DFT results

| Crystal | Functional | Remark | Result |
|---|---|---|---|
| melt-quenched amorphous Ta₂O₅-ZrO₂-La₂O₃ (31.9 mol% Ta₂O₅ and 16.3 mol% La₂O₃, balance ZrO₂) | r²SCAN+rVV10 | a learned potential made the glass; this method failed its lab check; its conductivities tend to be low | thermal conductivity (Allen-Feldman, 600 K) 0.936 W/(m K) |
| melt-quenched amorphous Te₅₅Se₄₀Ge₅ | r²SCAN+rVV10 | a learned potential made the glass; this method failed its lab check; its conductivities tend to be low | thermal conductivity (Allen-Feldman, 600 K) 0.133 W/(m K) |
| melt-quenched amorphous Si–N–H (30 at.% Si, 20 at.% N and 50 at.% H, density 1.970 g/cm³) | r²SCAN+rVV10 | a learned potential made the glass; this method failed its lab check; its conductivities tend to be low | thermal conductivity (Allen-Feldman, 100 K) 0.296 W/(m K); thermal conductivity (Allen-Feldman, 150 K) 0.401 W/(m K); thermal conductivity (Allen-Feldman, 200 K) 0.478 W/(m K); thermal conductivity (Allen-Feldman, 250 K) 0.541 W/(m K); thermal conductivity (Allen-Feldman, 400 K) 0.671 W/(m K); thermal conductivity (Allen-Feldman, 500 K) 0.723 W/(m K) |
| amorphous Si62Al38 oxide | r²SCAN+rVV10 | a learned potential made the glass; this method failed its lab check; its conductivities tend to be low | thermal conductivity (Allen-Feldman, 100 K) 0.436 W/(m K); thermal conductivity (Allen-Feldman, 150 K) 0.618 W/(m K); thermal conductivity (Allen-Feldman, 200 K) 0.747 W/(m K); thermal conductivity (Allen-Feldman, 250 K) 0.841 W/(m K); thermal conductivity (Allen-Feldman, 400 K) 1.01 W/(m K); thermal conductivity (Allen-Feldman, 500 K) 1.07 W/(m K) |
| melt-quenched amorphous Te₄₄Sb₃₉Ge₁₇ | r²SCAN+rVV10 | a learned potential made the glass; this method failed its lab check; its conductivities tend to be low | thermal conductivity (Allen-Feldman, 600 K) 0.155 W/(m K) |
| melt-quenched amorphous La₂O₃-HfO₂ (41.8 mol% La₂O₃, balance HfO₂) | r²SCAN+rVV10 | a learned potential made the glass; this method failed its lab check; its conductivities tend to be low | thermal conductivity (Allen-Feldman, 600 K) 0.840 W/(m K) |
| melt-quenched amorphous Ta₂O₅-HfO₂-Al₂O₃ (44.2 mol% Ta₂O₅ and 10.9 mol% Al₂O₃, balance HfO₂) | r²SCAN+rVV10 | a learned potential made the glass; this method failed its lab check; its conductivities tend to be low | thermal conductivity (Allen-Feldman, 600 K) 0.847 W/(m K) |
| melt-quenched amorphous Hf₀.₅₇Al₀.₄₃OxNy (N/(N+O) = 0.21) | r²SCAN+rVV10 | a learned potential made the glass; this method failed its lab check; its conductivities tend to be low | thermal conductivity (Allen-Feldman, 600 K) 1.02 W/(m K) |